When delta-WN (P-6m2) is calculated with r²SCAN, the crystallographic density D$_{x}$ is 16.13 g/cc, the energy relative to the most stable decomposition products is 326 meV per atom, the energy of cohesion is 6.53 eV atom⁻¹ and the density of states at the Fermi level is 0.49 per eV per atom. As measured, it has a density of 15940 kg/m³ (hexagonal).
When ZnAl$_{6}$As$_{4}$S$_{4}$ (I-4m2) is calculated with r2SCAN+rVV10, the crystallographic density D$_{x}$ is 3.27 g/cc and the energy of cohesion is 4.10 eV atom⁻¹.
We ran r²SCAN on the tungsten technetium silicide W$_{42}$Tc$_{6}$Si$_{11}$ (Pmm2) and found that its crystallographic density D$_{x}$ is 15.99 g/cc, its energy relative to the most stable decomposition products is 29 meV per atom, its energy of cohesion is 7.31 eV atom⁻¹ and its density of states at the Fermi level is 0.29 per eV per atom.
When Sr2MgFeSi4O12 (I4) is calculated with r²SCAN, the crystallographic density D$_{x}$ is 3.43 g/cc, the energy relative to the most stable decomposition products is 90 meV per atom and the energy of cohesion is 6.03 eV atom⁻¹.
When the titanium platinum carbide Ti$_{5}$Pt$_{2}$C$_{4}$ (R-3m) is calculated with r²SCAN, the crystallographic density D$_{x}$ is 8.68 g/cc, the energy of cohesion is 6.81 eV atom⁻¹ and the density of states at the Fermi level is 0.27 per eV per atom.
When the molybdenum selenide Mo$_{15}$Se$_{19}$ (P6$_{3}$/m) is calculated with r²SCAN, the crystallographic density D$_{x}$ is 6.17 g/cc, the energy relative to the most stable decomposition products is 47 meV per atom, the energy of cohesion is 4.48 eV atom⁻¹ and the density of states at the Fermi level is 0.50 per eV per atom.
We ran r²SCAN on the barium strontium germanide BaSrGe$_{3}$ (Cmcm) and found that its crystallographic density D$_{x}$ is 5.12 g/cc, its energy relative to the most stable decomposition products is 53 meV per atom, its energy of cohesion is 3.71 eV atom⁻¹ and its density of states at the Fermi level is 0.56 per eV per atom.
We ran r²SCAN on the tantalum thallium telluride Ta$_{4}$TlTe$_{2}$ (I4/mmm) and found that its crystallographic density D$_{x}$ is 11.89 g/cc, its energy relative to the most stable decomposition products is 80 meV per atom, its energy of cohesion is 5.67 eV atom⁻¹ and its density of states at the Fermi level is 0.71 per eV per atom.
We ran r2SCAN+rVV10 on hexagonal molybdenum ditelluride and found that its crystallographic density D$_{x}$ is 7.57 g/cc, its energy relative to the most stable decomposition products is -79 meV per atom and its energy of cohesion is 3.98 eV atom⁻¹. Experiment gives it a density of 7.7 g/cm³ and a cohesive energy of 4.05 eV per atom (heats of formation).
When the hafnium titanium oxide HfTi$_{2}$O$_{6}$ (Cm) (spin-restricted) is calculated with r²SCAN, the crystallographic density D$_{x}$ is 5.98 g/cc and the energy of cohesion is 7.09 eV atom⁻¹.
When NaGeSi2As3 (Pnma) is calculated with r2SCAN+rVV10, the crystallographic density D$_{x}$ is 3.49 g/cc and the energy of cohesion is 3.63 eV atom⁻¹.
When Zr$_{5}$C$_{4}$N (R-3m) is calculated with r²SCAN, the crystallographic density D$_{x}$ is 6.67 g/cc, the energy relative to the most stable decomposition products is 10 meV per atom, the energy of cohesion is 7.58 eV atom⁻¹ and the density of states at the Fermi level is 0.16 per eV per atom.